According to PBE, zinc-blende CdS (F-43m, cubic) (pressurized to 8 GPa) has a Δn (ne − no) of 0.000. Measurements on CdS (P63mc) at ambient pressure find a size of the birefringence of 0.018 (single crystal, at 650 nm).
At the r2SCAN level, InP shows a Δn (ne − no) of 0.000.
At the PBEsol level, BaO (Fm-3m) (on the lattice of SrO) shows a Δn (ne − no) of 0.000.
At the r2SCAN level, Th2N2Te (I4/mmm, tetragonal) (remark: doubtful: two programs disagree under PBEsol) shows a Δn (ne − no) of -0.214.
At the PBE+D3(BJ) level, CdBr2 (R-3m) (on the lattice of CdCl2) (remark: doubtful) shows a Δn (ne − no) of -0.039.
According to PBEsol, MgSiN2 (R-3m) (remark: doubtful) has a Δn (ne − no) of -0.066.
At the PBE level, layered hexagonal AlN (P63/mmc) (-1.2% uniaxial strain along [0001]) (remark: doubtful) shows a Δn (ne − no) of 0.094.
At the PBE+D3(BJ) level, zinc-blende CdSe (F-43m, cubic) shows a Δn (ne − no) of 0.000. Experiment gives CdSe (P63mc) a size of the birefringence of 0.0195 (single crystal, at 2600 nm).